First-principles data

| crystal | symmetry | functional | formation energy referenced to the R-3m phases of RbInS2 and RbInSe2 [meV per atom] |
|---|---|---|---|
| InRbSSe | P2/m | DFT (r2SCAN) | 13.77 |